Computed values

We ran PBEsol on beta-Ga2O3 (C2/m) (-2.4% uniaxial strain along [100]) and found that its energy relative to the unstrained cell is 2.796 meV/atom and its uniaxial stress, positive in tension is -3.206 GPa.
We ran optB88-vdW on MoTiSi3C5 (P3m1) and found that its density of states within about 0.2 eV of the Fermi level is 0.335 states/eV per atom.
When ZrV2S4Se2 (P-3m1) (-0.75% biaxial strain in the (0001) plane) is calculated with HSE06, the largest spin moment on one atom is 1.280 μB.
When S2 Sb2 Te1 (Cm, no. 8) is calculated with HSE06+D3(BJ), the highest zone-centre vibration of the computed cell is 264.3 cm⁻¹.
When Al2S3 (R-3) is calculated with MACE-MPA-0 (machine-learned potential), the volume is 18 Å³/atom.
When NiCN2 (nickel carbodiimide) (R-3m, no. 166) (-4.5% biaxial strain in the (0001) plane, other dimensions held) is calculated with PBEsol+DMFT, the largest lasting moment of a d shell in the paramagnet is 1.723 μB and the largest instantaneous moment of a d shell is 1.804 μB.
We ran r2SCAN on Pt3 Y2 Zn1 (R-3m, no. 166) and found that its density of states within about 0.2 eV of the Fermi level is 0.453 states/eV per atom, its shear modulus (Hill average) is 59.47 GPa, its Young's modulus (Hill average) is 157.6 GPa, its elastic constant C11 is 268.5 GPa, its elastic constant C12 is 83.95 GPa and its elastic constant C13 is 96.85 GPa.
When Al1 Ga2 N1 P2 (Imm2, no. 44) (at 8 GPa) is calculated with r2SCAN (remark: without LO-TO splitting), the highest zone-center phonon is 601 cm-1.
We ran r2SCAN+rVV10 on Bi2Te3-type indium(III) telluride (remark: without LO-TO splitting) and found that its highest zone-center phonon is 155 cm-1.
When Al3 In1 S2 Si2 (C2, no. 5) is calculated with LDA (remark: doubtful), the hole mass (harmonic mean over directions) is 0.627 m_e.
We ran WC on Cu2 Sr1 (Fd-3m, no. 227) (remark: doubtful: it includes the strain energy of another functional's geometry) and found that its formation energy is 0.1 eV/atom.
When ordered Ge0.8Si0.2 (C2/m, no. 12) is calculated with r2SCAN, the lattice constant a is 20.65 Å, the lattice constant b is 3.977 Å, the lattice constant c is 5.619 Å, the density is 4.766 g/cm³, the mean distance to the nearest neighbour is 2.413 Å and the β of the conventional cell is 105.8 °.
We ran PBEsol on Cl2 Ge1 Hg1 O2 Sn1 (Cm, no. 8) (remark: without LO-TO splitting) and found that its highest zone-center phonon is 507 cm-1.
We ran HSE06 on ordered Hf0.5Ti1.5Zn (P-3m1, no. 164) (remark: doubtful) and found that its magnetic moment is 0.7 μB/atom.
We ran HSE06 on CaP2O6 (C2/m) and found that its calculated band gap is 7.2 eV.
When GaAl2BSb4 (R3m) is calculated with r2SCAN+SOC, the density of states within about 0.2 eV of the Fermi level is 0.022 states/eV per atom.